Relaxed structures from a DFT study of the As vacancy at the As core of the Frank partial of vacancy type in GaAs (F-43m)

They can include metastable forms and reference structures, such as a clean host or a free molecule. Learned potentials proposed many of the starting structures, and made any amorphous part.

The defect in the dipole's cell (As307Ga308, net moment 1 μB), relaxed in r2SCAN:
615
Lattice="21.3215 -21.2769 -1.8854 20.0624 21.2769 1.9412 0 0 16.0337" pbc="T T T"
Ga 10.258 -3.684 -0.059
Ga 26.355 -11.078 0.025
As 26.323 -8.609 0.039
Ga 28.567 -7.629 0.017
Ga 7.857 -6.67 0.04
As 21.713 -5.312 0.049
As 28.523 -5.217 0.031
As 14.84 -4.956 0.048
Ga 24.018 -4.554 0.044
As 7.892 -4.206 0.025
Ga 30.555 -3.873 0.047
Ga 3.346 -2.985 0.029
As 24.094 -2.116 0.037
Ga 29.533 -1.696 0.038
Ga 26.357 -1.231 0.025
Ga 12.641 -0.786 0.039
As 3.482 -0.506 0.04
As 19.113 -18.334 0.092
Ga 21.503 -17.576 0.094
As 21.616 -15.115 0.074
Ga 23.988 -14.349 0.06
Ga 16.957 -14.098 0.078
As 24.016 -11.885 0.053
As 17.016 -11.633 0.069
Ga 19.366 -10.949 0.066
Ga 12.435 -10.414 0.076
As 19.391 -8.497 0.059
As 12.45 -7.96 0.082
Ga 21.718 -7.76 0.055
Ga 14.816 -7.392 0.053
As 33.082 -7.448 0.059
Ga 35.277 -6.237 0.076
Ga 17.188 -4.331 0.053
As 35.283 -3.712 0.064
Ga 37.642 -2.834 0.064
As 17.233 -1.907 0.065
Ga 19.551 -1.171 0.054
As 37.71 -0.34 0.052
As 12.677 1.546 0.761
As 11.263 4.867 1.846
Ga 29.801 -10.72 1.947
As 9.741 9.716 1.876
As 27.544 -11.821 2.037
As 29.81 -8.22 2.007
Ga 25.181 -7.787 2.044
As 25.163 -5.331 2.045
Ga 27.42 -4.396 2.033
As 31.893 -4.254 2.05
As 4.49 -3.863 2.034
Ga 6.874 -3.215 2.045
As 20.678 -2.018 2.049
As 27.718 -1.96 2.035
Ga 22.988 -1.256 2.045
Ga 16.066 -1.066 2.044
As 7.136 -0.72 2.047
As 34.064 -0.29 2.045
Ga 4.793 0.283 2.016
Ga 31.867 0.998 2.032
As 22.973 1.174 2.037
As 16.215 1.335 2.044
Ga 25.284 1.946 2.031
Ga 18.493 2.109 2.033
As 4.962 2.776 1.994
Ga 7.374 3.508 2.01
As 32.153 3.48 2.022
Ga 34.54 4.037 2.025
As 25.284 4.354 2.021
As 18.473 4.539 2.012
Ga 27.633 4.92 2.018
Ga 13.725 5.293 1.982
Ga 20.779 5.304 2.012
As 7.456 6.061 1.974
As 34.659 6.522 2.013
As 27.72 7.352 2.006
As 13.976 7.704 2.038
As 20.826 7.741 1.995
Ga 30.101 7.855 2.008
Ga 23.146 8.471 1.998
Ga 16.275 8.611 1.998
As 30.128 10.311 1.998
As 23.182 10.912 1.987
As 16.309 11.059 1.981
Ga 11.702 11.316 1.975
Ga 25.523 11.585 1.99
Ga 18.619 11.874 1.984
As 25.554 14.029 1.977
As 18.639 14.331 1.968
Ga 20.977 15.099 1.973
As 21.039 17.557 1.961
As 22.689 -18.406 2.101
Ga 17.944 -17.482 2.095
As 25.163 -15.159 2.069
As 18.08 -15.004 2.081
Ga 20.448 -14.276 2.078
Ga 27.526 -14.323 2.057
As 20.507 -11.812 2.068
As 13.557 -11.339 2.07
Ga 22.853 -11.055 2.059
Ga 15.912 -10.717 2.073
As 22.864 -8.594 2.057
As 15.931 -8.265 2.068
As 8.959 -7.584 2.052
Ga 18.281 -7.624 2.064
Ga 11.308 -6.982 2.056
Ga 31.897 -6.769 2.051
As 18.296 -5.183 2.06
As 11.317 -4.498 2.052
Ga 20.613 -4.458 2.055
Ga 13.724 -4.128 2.062
Ga 34.055 -2.913 2.058
As 13.689 -1.725 2.065
Ga 38.952 0.465 2.054
Ga 9.765 7.046 2.265
As 12.613 1.644 3.26
Ga 14.957 2.179 3.932
As 19.968 20.881 3.948
As 12.454 -7.945 4.038
Ga 28.565 -7.624 4.022
As 28.523 -5.213 4.031
Ga 30.555 -3.871 4.049
Ga 3.349 -2.966 4.03
As 17.226 -1.892 4.037
Ga 29.532 -1.697 4.017
Ga 19.545 -1.161 4.038
As 3.492 -0.484 4.003
Ga 1.16 0.399 3.996
As 30.528 0.5 4.041
Ga 35.358 0.53 4.04
As 26.386 1.142 4.046
Ga 21.836 2.017 4.036
As 8.547 2.651 4.028
As 35.62 3.059 4.033
Ga 3.764 3.644 3.989
Ga 10.939 3.557 3.958
As 28.725 4.114 4.042
As 21.88 4.452 4.021
Ga 31.116 4.478 4.038
As 15.011 4.578 3.953
Ga 24.195 5.186 4.036
Ga 17.314 5.368 3.989
As 31.212 6.934 4.018
Ga 33.58 7.478 4.021
As 24.261 7.615 4.002
As 17.41 7.8 3.997
Ga 26.604 8.265 3.988
Ga 19.717 8.59 3.997
As 26.641 10.697 3.988
As 12.912 10.792 3.999
As 19.751 11.037 3.989
Ga 29.017 11.235 3.999
Ga 15.145 11.822 3.992
Ga 22.077 11.789 3.99
As 22.117 14.244 3.979
As 15.158 14.291 3.969
Ga 24.469 14.946 3.985
Ga 17.475 15.151 3.97
As 17.506 17.617 3.957
Ga 19.874 18.406 3.961
As 19.114 -18.334 4.102
Ga 21.504 -17.578 4.106
As 21.606 -15.116 4.086
Ga 23.97 -14.348 4.079
Ga 16.96 -14.103 4.084
As 24.007 -11.884 4.067
As 17.022 -11.637 4.075
Ga 26.335 -11.06 4.051
Ga 19.374 -10.951 4.076
Ga 12.443 -10.4 4.058
As 26.32 -8.599 4.053
As 19.397 -8.499 4.068
Ga 21.726 -7.765 4.065
Ga 14.818 -7.375 4.078
As 33.066 -7.402 4.079
Ga 7.863 -6.656 4.06
Ga 35.273 -6.227 4.081
As 21.72 -5.316 4.059
As 14.837 -4.934 4.083
Ga 24.026 -4.562 4.054
Ga 17.186 -4.316 4.06
As 7.902 -4.186 4.064
As 35.279 -3.707 4.064
Ga 37.638 -2.833 4.071
As 24.097 -2.123 4.052
Ga 26.361 -1.241 4.051
Ga 12.648 -0.685 4.058
As 37.709 -0.339 4.057
Ga 8.253 0.135 4.132
As 19.529 1.272 4.065
Ga 12.788 8.377 4.077
Ga 10.264 -3.645 4.153
As 10.965 6.815 4.303
As 10.335 -1.216 4.787
Ga 28.602 1.823 4.798
As 4.472 -3.854 6.038
As 27.742 -1.972 6.047
Ga 16.174 -0.999 6.044
Ga 4.667 0.347 6.023
Ga 31.927 0.879 6.042
As 22.922 1.165 6.039
Ga 25.206 1.906 6.036
Ga 18.338 2.132 6.039
As 4.959 2.831 5.998
As 32.151 3.417 6.03
Ga 7.379 3.649 6.009
Ga 34.527 4.028 6.036
As 25.317 4.337 6.025
As 18.437 4.557 6.012
Ga 13.846 5.128 6.018
Ga 27.653 5.056 6.023
Ga 20.755 5.295 6.015
As 7.386 6.21 5.966
As 34.66 6.514 6.027
As 27.705 7.452 6.012
Ga 9.506 7.631 5.972
As 14.038 7.574 5.996
As 20.84 7.737 5.997
Ga 30.104 7.875 6.016
Ga 23.157 8.475 6.003
Ga 16.272 8.55 6.02
As 9.532 10.084 5.957
As 30.137 10.327 6.006
As 23.191 10.916 5.995
As 16.3 11.009 5.988
Ga 11.674 11.393 5.987
Ga 25.536 11.573 5.999
Ga 18.604 11.86 5.991
As 25.565 14.026 5.991
As 18.634 14.32 5.975
Ga 20.974 15.099 5.978
As 21.041 17.56 5.966
As 22.693 -18.404 6.116
Ga 17.944 -17.48 6.104
As 25.14 -15.15 6.1
As 18.081 -15.002 6.093
Ga 20.449 -14.274 6.095
Ga 27.489 -14.308 6.085
As 20.513 -11.811 6.083
As 27.503 -11.797 6.083
As 13.549 -11.318 6.075
Ga 22.861 -11.055 6.082
Ga 15.912 -10.73 6.078
Ga 29.678 -10.557 6.077
As 22.87 -8.594 6.071
As 15.935 -8.283 6.07
As 29.767 -8.103 6.074
Ga 25.188 -7.788 6.07
As 8.98 -7.588 6.058
Ga 18.28 -7.623 6.07
Ga 11.362 -7.095 6.066
Ga 31.89 -6.725 6.08
As 25.169 -5.333 6.06
As 18.291 -5.184 6.063
As 11.405 -4.663 6.062
Ga 20.609 -4.46 6.06
Ga 27.433 -4.411 6.054
As 31.882 -4.219 6.068
Ga 13.728 -3.975 6.064
Ga 6.835 -3.166 6.053
Ga 34.069 -2.92 6.069
As 20.647 -2.022 6.054
As 13.821 -1.513 6.067
Ga 22.964 -1.265 6.051
As 6.923 -0.631 6.061
As 34.126 -0.315 6.055
Ga 38.96 0.464 6.062
As 15.992 1.407 6.051
As 12.032 3.494 6.176
As 10.369 -1.185 7.316
Ga 28.6 1.829 7.272
Ga 8.326 0.223 7.938
As 10.677 6.954 7.926
As 14.837 -4.937 8.044
As 7.913 -4.181 8.033
Ga 10.271 -3.617 7.963
Ga 3.354 -2.957 8.041
Ga 26.364 -1.238 8.042
As 3.496 -0.472 8.049
Ga 1.16 0.402 8.033
As 30.524 0.508 8.041
As 26.386 1.145 8.03
As 19.528 1.275 8.017
Ga 21.835 2.02 8.038
As 8.588 2.833 8.015
As 35.622 3.057 8.041
Ga 3.77 3.652 8.004
As 28.723 4.123 8.01
Ga 10.713 4.429 8.021
As 21.874 4.455 8.023
Ga 31.116 4.479 8.018
Ga 24.191 5.186 8.008
Ga 17.358 5.362 8.05
As 31.213 6.936 8.018
Ga 33.577 7.493 8.024
As 24.257 7.616 8.014
As 17.463 7.793 8.005
Ga 12.828 8.241 7.97
Ga 26.602 8.263 8.034
Ga 19.75 8.592 8.004
As 12.885 10.704 7.965
As 26.642 10.695 8.013
As 19.76 11.039 7.991
Ga 29.016 11.234 8.01
Ga 15.116 11.787 7.977
Ga 22.083 11.794 7.996
As 22.117 14.248 7.984
As 15.145 14.271 7.969
Ga 24.466 14.953 7.987
Ga 17.466 15.143 7.974
As 17.505 17.613 7.963
Ga 19.877 18.409 7.968
As 19.992 20.886 7.956
As 19.112 -18.332 8.111
Ga 21.502 -17.574 8.115
As 21.608 -15.113 8.107
Ga 23.976 -14.345 8.117
Ga 16.962 -14.099 8.096
As 24.009 -11.881 8.101
As 17.022 -11.634 8.085
Ga 26.341 -11.065 8.117
Ga 19.373 -10.949 8.085
Ga 12.438 -10.409 8.089
As 26.317 -8.6 8.089
As 19.397 -8.496 8.075
As 12.452 -7.952 8.094
Ga 21.726 -7.761 8.075
Ga 28.549 -7.599 8.106
Ga 14.817 -7.377 8.059
As 33.073 -7.418 8.076
Ga 7.869 -6.651 8.052
Ga 35.275 -6.234 8.084
As 21.72 -5.312 8.065
As 28.512 -5.194 8.085
Ga 24.027 -4.557 8.065
Ga 17.184 -4.309 8.062
Ga 30.549 -3.861 8.079
As 35.28 -3.71 8.078
Ga 37.638 -2.835 8.078
As 24.098 -2.119 8.053
As 17.217 -1.883 8.069
Ga 29.528 -1.687 8.062
Ga 19.538 -1.159 8.063
Ga 12.686 -0.581 8.067
As 37.709 -0.34 8.068
Ga 35.36 0.531 8.065
As 15.083 4.539 8.055
Ga 14.921 2.139 8.178
As 12.563 1.752 8.835
Ga 9.46 7.596 9.876
As 4.503 -3.848 10.041
Ga 6.889 -3.184 10.033
As 13.69 -1.713 10.048
As 7.165 -0.674 10.007
Ga 4.81 0.309 10.028
Ga 31.867 1 10.05
As 22.967 1.178 10.044
Ga 25.28 1.948 10.042
As 4.97 2.808 10.019
As 32.154 3.481 10.038
Ga 7.374 3.598 10.01
Ga 34.541 4.037 10.042
As 25.278 4.356 10.031
Ga 27.629 4.921 10.033
Ga 20.789 5.306 10.039
As 7.372 6.172 9.98
As 34.663 6.522 10.03
As 27.719 7.354 10.023
As 14.095 7.686 9.965
As 20.841 7.745 10.021
Ga 30.101 7.855 10.024
Ga 23.157 8.477 10.021
Ga 16.333 8.613 9.986
As 9.54 10.055 9.961
As 30.131 10.311 10.014
As 23.193 10.92 10.002
As 16.32 11.052 9.979
Ga 11.69 11.368 9.953
Ga 25.533 11.595 10.006
Ga 18.624 11.88 9.988
As 25.567 14.042 9.992
As 18.644 14.335 9.979
Ga 20.983 15.109 9.985
As 21.046 17.568 9.976
As 22.691 -18.407 10.12
Ga 17.943 -17.482 10.114
As 25.181 -15.163 10.121
As 18.08 -15.005 10.104
Ga 20.447 -14.276 10.109
Ga 27.559 -14.339 10.133
As 20.504 -11.812 10.095
As 27.569 -11.827 10.122
As 13.558 -11.339 10.082
Ga 22.848 -11.053 10.1
Ga 15.911 -10.715 10.084
As 22.862 -8.592 10.085
As 15.93 -8.261 10.073
As 29.807 -8.195 10.101
Ga 25.178 -7.783 10.091
As 8.963 -7.584 10.062
Ga 18.279 -7.618 10.075
Ga 11.311 -6.976 10.067
Ga 31.892 -6.752 10.082
As 25.16 -5.327 10.077
As 18.292 -5.176 10.066
As 11.322 -4.492 10.06
Ga 20.611 -4.452 10.066
Ga 27.416 -4.388 10.087
As 31.89 -4.241 10.076
Ga 13.727 -4.112 10.058
Ga 34.055 -2.907 10.074
As 20.672 -2.012 10.057
As 27.717 -1.954 10.072
Ga 22.984 -1.252 10.057
Ga 16.064 -1.058 10.072
As 34.065 -0.286 10.061
Ga 38.951 0.467 10.068
As 16.228 1.339 10.06
Ga 18.5 2.109 10.053
As 18.488 4.539 10.05
Ga 13.973 5.286 10.076
Ga 29.824 -10.688 10.2
As 11.565 4.773 10.409
As 12.729 1.508 11.373
As 10.865 6.837 11.673
Ga 12.843 8.336 11.907
As 12.454 -7.951 12.047
Ga 3.348 -2.977 12.035
Ga 29.534 -1.697 12.044
As 3.486 -0.498 11.997
Ga 1.16 0.399 12.007
Ga 15.023 2.149 11.993
As 8.541 2.559 12.017
Ga 3.767 3.637 12.018
As 21.89 4.453 12.045
As 31.213 6.934 12.034
Ga 33.58 7.479 12.035
As 24.263 7.616 12.025
As 17.421 7.797 12.014
Ga 26.606 8.267 12.007
Ga 19.727 8.593 12.024
As 26.644 10.699 12.004
As 12.9 10.768 11.963
As 19.756 11.041 11.997
Ga 29.02 11.235 12.013
Ga 15.138 11.805 11.973
Ga 22.083 11.795 12.002
As 15.156 14.28 11.972
As 22.124 14.251 11.99
Ga 24.477 14.957 11.996
Ga 17.473 15.147 11.98
As 17.505 17.614 11.97
Ga 19.872 18.406 11.974
As 19.966 20.882 11.962
As 19.114 -18.335 12.121
Ga 21.505 -17.581 12.125
As 21.618 -15.119 12.115
Ga 23.991 -14.356 12.12
Ga 16.954 -14.102 12.102
As 24.011 -11.889 12.102
As 17.013 -11.635 12.09
Ga 26.346 -11.078 12.106
Ga 19.363 -10.948 12.093
Ga 12.443 -10.404 12.07
As 26.325 -8.609 12.091
As 19.388 -8.496 12.082
Ga 21.715 -7.758 12.083
Ga 28.571 -7.628 12.103
Ga 14.818 -7.381 12.086
As 33.089 -7.402 12.079
Ga 7.858 -6.667 12.065
Ga 35.284 -6.218 12.082
As 21.71 -5.31 12.074
As 28.522 -5.216 12.086
As 14.839 -4.943 12.08
Ga 24.014 -4.551 12.075
Ga 17.188 -4.324 12.074
As 7.895 -4.2 12.056
Ga 30.556 -3.874 12.084
As 35.285 -3.701 12.075
Ga 37.643 -2.828 12.084
As 24.09 -2.114 12.068
As 17.231 -1.9 12.054
Ga 19.549 -1.166 12.056
Ga 26.353 -1.229 12.071
Ga 12.668 -0.797 12.099
As 37.71 -0.336 12.072
Ga 8.229 0.069 12.132
As 30.529 0.5 12.058
Ga 35.358 0.529 12.058
As 26.382 1.152 12.061
As 19.544 1.267 12.079
Ga 21.847 2.018 12.053
Ga 11.002 3.111 12.109
As 35.62 3.058 12.051
As 28.724 4.114 12.057
As 15.083 4.546 12.089
Ga 31.115 4.478 12.054
Ga 24.202 5.187 12.055
Ga 17.372 5.361 12.059
Ga 10.261 -3.679 12.166
As 10.33 -1.262 12.804
Ga 28.602 1.823 12.815
Ga 11.643 11.392 13.937
Ga 29.896 -10.79 14.016
As 6.878 -0.725 14.04
Ga 4.632 0.284 14.036
As 4.941 2.749 14.016
As 32.15 3.417 14.047
Ga 7.362 3.478 14.018
As 25.323 4.34 14.044
Ga 27.658 5.055 14.04
As 7.471 5.974 13.977
Ga 9.989 6.51 14.012
As 34.656 6.514 14.044
As 27.707 7.451 14.03
As 13.961 7.605 13.956
As 20.834 7.736 14.028
Ga 30.105 7.875 14.032
Ga 23.154 8.475 14.027
Ga 16.261 8.576 14.007
As 9.825 9.736 13.951
As 30.136 10.326 14.022
As 23.185 10.914 14.011
As 16.301 11.033 13.989
Ga 25.531 11.569 14.014
Ga 18.612 11.863 13.995
As 25.559 14.02 14.004
As 18.636 14.324 13.987
Ga 20.976 15.097 13.99
As 21.04 17.558 13.978
As 22.698 -18.409 14.131
Ga 17.941 -17.481 14.12
As 25.22 -15.17 14.111
As 18.076 -15.003 14.108
Ga 27.625 -14.368 14.084
Ga 20.443 -14.276 14.108
As 27.6 -11.855 14.076
As 20.501 -11.811 14.097
As 13.544 -11.319 14.092
Ga 22.844 -11.051 14.094
Ga 15.906 -10.73 14.095
As 22.858 -8.59 14.085
As 15.929 -8.283 14.086
As 29.833 -8.27 14.08
Ga 25.174 -7.78 14.08
As 8.971 -7.594 14.073
Ga 18.274 -7.627 14.087
Ga 11.358 -7.123 14.08
Ga 31.894 -6.78 14.088
As 25.16 -5.324 14.076
As 18.288 -5.19 14.08
As 11.407 -4.699 14.073
Ga 20.604 -4.461 14.079
Ga 27.418 -4.388 14.075
As 31.897 -4.258 14.084
Ga 13.741 -4.043 14.084
As 4.448 -3.885 14.05
Ga 6.814 -3.233 14.054
Ga 34.07 -2.934 14.085
As 20.648 -2.024 14.071
As 27.734 -1.954 14.068
As 13.843 -1.596 14.092
Ga 22.962 -1.263 14.069
Ga 16.19 -1.04 14.079
As 34.125 -0.322 14.071
Ga 38.961 0.463 14.079
Ga 31.928 0.878 14.059
As 22.927 1.166 14.059
As 16.047 1.369 14.083
Ga 25.208 1.911 14.055
Ga 18.384 2.117 14.067
Ga 34.525 4.028 14.053
As 11.464 4.372 14.136
As 18.473 4.545 14.067
Ga 13.813 5.168 14.073
Ga 20.783 5.295 14.051
As 10.318 -1.266 15.328
Ga 28.602 1.825 15.289
Ga 8.208 0.043 15.965
As 26.386 1.151 16.049
As 8.506 2.525 16.038
Ga 3.78 3.631 16.016
As 28.726 4.12 16.028
Ga 31.117 4.479 16.035
Ga 24.204 5.185 16.032
As 31.212 6.936 16.036
Ga 33.574 7.493 16.041
As 24.259 7.614 16.033
As 17.397 7.799 16.025
Ga 13.299 8.621 15.992
Ga 19.71 8.587 16.022
As 26.637 10.692 16.03
As 12.955 10.953 15.958
As 19.74 11.033 16.009
Ga 29.01 11.23 16.025
Ga 22.068 11.78 16.013
Ga 15.216 11.9 15.997
As 22.102 14.233 16.001
As 15.18 14.348 15.983
Ga 24.45 14.93 16.002
Ga 17.5 15.177 15.991
As 17.52 17.637 15.979
Ga 19.889 18.417 15.984
As 19.997 20.89 15.971
Ga 1.16 0.397 16.051
As 30.526 0.502 16.056
Ga 35.358 0.527 16.082
As 19.546 1.262 16.05
Ga 21.849 2.015 16.063
As 35.619 3.055 16.057
As 21.893 4.449 16.051
As 15.017 4.563 16.081
Ga 17.327 5.365 16.057
Ga 26.603 8.261 16.051
Ga 15 2.166 16.162
Ga 10.923 3.192 16.166
